First-principles data

With DFT (r2SCAN), we obtain for V8Ga in I4/mmm a magnetization M of 0.00 μB per atom.
With DFT (r2SCAN), we obtain for Cr1 Ru2 Si1 in Fm-3m a magnetization M of 0.00 μB per atom.
Calculations on Sb4Te3S3 in Cm with optB86b-vdW yield a magnetization M of 0.00 μB per atom.
With r2SCANh, we obtain for Ag16HgZn7Si8Se32 in I-4 a magnetization M of 0.00 μB per atom.
Calculations on Cs1 Nb6 S8 in P-3 with DFT (r2SCAN) yield a magnetization M of 0.00 μB per atom.
With DFT (r2SCAN), we obtain for Ag1 Ba1 Sc1 Te3 in Cmcm a magnetization M of 0.00 μB per atom.
Calculations on Ti3Mo2Ge3 in P63/mcm with DFT (r2SCAN) yield a magnetization M of 0.00 μB per atom.
With vdW-DF3-opt2, we obtain for Sc1 Te2 in P-3m1 a magnetization M of 0.00 μB per atom.